DFT results

ordered W$_{0.5}$Mo$_{0.5}$S$_{2}$ (No. 160), neutral W vacancy defect (VW), simulation box of 24 atoms by GFN1-xTB (tight binding) (remark: doubtful: it relaxed to a cell whose proportions differ from the given one's by over 8%) => computed energy gap between occupied and unoccupied states 0.105 eV
(11$\bar{2}$0)-oriented ordered Ge$_{0.75}$Si$_{0.25}$ surface (No. 156), slab thickness 8.0 Å, H-passivated by HSE06 => E$_{vac}$ − E$_{CBM}$ 3.08 eV
yttrium hafnium oxide Y$_{2}$HfO$_{5}$ (No. 63), (001) slab, film 16.3 angstroms in thickness by PBE => γ$_{surf}$ 1.24 J/m2
lutetium scandium aluminum oxide Lu$_{2}$ScAlO$_{6}$ (No. 146) by MACE-MPA-0 (machine-learned potential) => elastic modulus C$_{44}$ 84.82 GPa, Poisson's ratio (Hill) 0.293, isotropic aggregate V$_{P}$ 6.266 km/s, v$_{t}$ (polycrystal) 3.389 km/s, θ$_{D}$ from the mean sound velocity 493.4 K
ordered PbHf$_{0.5}$Ti$_{0.5}$O$_{3}$ (No. 87) by SevenNet-l3i5 (machine-learned potential) => V/N 13.3 Å³ per atom
(010)-oriented GeSiC surface (No. 44), film 5.1 angstroms in thickness by PBEsol => workfunction 5.07 eV
Mg3Sb2 (C2/m), neutral Sb interstitial, under -2% of biaxial strain in the (10-10) plane, 30-atom cell by r²SCAN+D3(BJ) => computed energy gap between occupied and unoccupied states 0.000 eV
ilmenite magnesium titanate, Cu-for-Mg substitution (CuMg), 1 of 8 replaced by PBEsol => net μ$_{spin}$ per cell 0.999 μ_B, maximum local spin moment 0.598 μ_B